Simulation summary

## orthorhombic InAlPAs in #25, neutral native Al interstitial (Al$_{\mathrm{i}}$), relative to the pure elements, supercell of 32 atoms
PBE+D3(BJ) results
remark: doubtful: it includes the strain energy of another functional's geometry
E$_{f}$: 3.5 eV

## rock salt zirconium mononitride, neutral O interstitial (O$_{\mathrm{i}}$), supercell of 32 atoms, under zirconium-rich conditions
MACE-MPA-0 (machine-learned potential) results
E$_{f}$: -0.3 eV

## tetragonal Ag$_{3}$Na$_{5}$O$_{4}$ in #139, neutral Na vacancy (V$_{\mathrm{Na}}$) (10-fold site), relative to the pure elements, supercell of 24 atoms
PET-OMat-S (machine-learned potential) results
E$_{f}$: 1.9 eV

## Ag5Pb2O6 in P-31m, neutral Ag-on-Pb antisite, 26-atom cell, from the pure elements
DFT-LDA results
remark: doubtful: it includes the strain energy of another functional's geometry
E$_{f}$: 3.5 eV

## tetragonal CoNiSi$_{4}$ in #123, neutral native Si interstitial (Si$_{\mathrm{i}}$), relative to the pure elements, supercell of 24 atoms
GGA-PBE results
E$_{f}$: 3.8 eV

## trigonal Ti$_{3}$NbAl$_{2}$C$_{2}$ in #156, neutral Al vacancy (V$_{\mathrm{Al}}$) (next to 6 Al, 3 Nb and 3 Ti), relative to the pure elements, supercell of 32 atoms
r²SCAN results
remark: doubtful: it includes the strain energy of another functional's geometry
E$_{f}$: 3.3 eV

## rhombohedral Cu$_{3}$TeS$_{3}$Cl in #160, neutral Te vacancy (V$_{\mathrm{Te}}$), relative to the pure elements, supercell of 32 atoms
GGA-PBE results
E$_{f}$: 1.5 eV

## gamma-titanium aluminide in #123, neutral Al vacancy (V$_{\mathrm{Al}}$), supercell of 32 atoms, under titanium-rich conditions
PET-OMat-S (machine-learned potential) results
E$_{f}$: 1.7 eV

## ScAgSn in P31m, neutral Sc vacancy, 27-atom cell, from the pure elements
r²SCAN results
E$_{f}$: 2.6 eV

## Ta2Nb4AsP5 in Cm, neutral P vacancy (site 4 of 5), 36-atom cell, from the pure elements
GGA-PBE results
E$_{f}$: 4.1 eV

## hexagonal ZrTaNb$_{2}$N$_{4}$ in #187, neutral H interstitial (H$_{\mathrm{i}}$), relative to the pure elements, supercell of 32 atoms
MACE-MPA-0 (machine-learned potential) results
E$_{f}$: 1.0 eV

## tetragonal SiGe in #119, neutral Ge vacancy (V$_{\mathrm{Ge}}$) (next to 4 Ge), supercell of 30 atoms, under silicon-rich conditions
GGA-PBE results
remark: doubtful: it includes the strain energy of another functional's geometry
E$_{f}$: 2.2 eV

## NbWS2Se2 in P-6m2, neutral S vacancy, 24-atom cell, from the pure elements
PBE+D3(BJ) results
E$_{f}$: 2.9 eV

## orthorhombic TiMoSi$_{2}$ in #31, neutral Si vacancy (V$_{\mathrm{Si}}$) (next to 3 Mo, 2 Si and 4 Ti), relative to the pure elements, supercell of 32 atoms
PET-OMAD-S (machine-learned potential) results
E$_{f}$: 2.1 eV

## tetragonal InAlSb$_{2}$ in #115, neutral Al vacancy (V$_{\mathrm{Al}}$), relative to the pure elements, supercell of 32 atoms
GGA-PBEsol results
E$_{f}$: 2.4 eV

## tetragonal Rb$_{2}$PdAgF$_{6}$ in #139, neutral Rb vacancy (V$_{\mathrm{Rb}}$), relative to the pure elements, supercell of 30 atoms
PET-MAD-S 1.6 (machine-learned potential) results
E$_{f}$: 4.1 eV

## trigonal CdMgS$_{2}$ in #156, neutral O interstitial (O$_{\mathrm{i}}$), relative to the pure elements, supercell of 36 atoms
PBE+D3(BJ) results
remark: doubtful: it includes the strain energy of another functional's geometry
E$_{f}$: -0.9 eV

## trigonal Sn$_{3}$Se$_{2}$Te in #164, neutral Sn-on-Te antisite (Sn$_{\mathrm{Te}}$), relative to the pure elements, supercell of 24 atoms
GGA-PBEsol results
E$_{f}$: 1.4 eV

## orthorhombic Hf$_{3}$ZrO$_{8}$ in #38, neutral Hf vacancy (V$_{\mathrm{Hf}}$) (site 2 of 2), relative to the pure elements, supercell of 24 atoms
revPBE results
remark: doubtful: it includes the strain energy of another functional's geometry
E$_{f}$: 16.3 eV

## BN in Fmm2, neutral N vacancy, 24-atom cell, N-rich
DFT-LDA results
remark: doubtful: it includes the strain energy of another functional's geometry
E$_{f}$: 8.5 eV

## PdAu in R-3m, neutral Au vacancy, 32-atom cell, Pd-rich
DFT-LDA results
remark: doubtful
E$_{f}$: 1.3 eV

## In2GaAlP4 in Cm, neutral P vacancy (site 7 of 8), 32-atom cell, from the pure elements
DFT-LDA results
remark: doubtful: it includes the strain energy of another functional's geometry
E$_{f}$: 2.4 eV

## rhombohedral TiTa$_{2}$NbC$_{4}$ in #160, neutral Ti vacancy (V$_{\mathrm{Ti}}$), relative to the pure elements, supercell of 32 atoms
GGA-PBEsol results
E$_{f}$: 6.8 eV

## NaHF2 in I4/mcm, neutral Na vacancy, 32-atom cell, from the pure elements
GGA-PBE results
E$_{f}$: 6.3 eV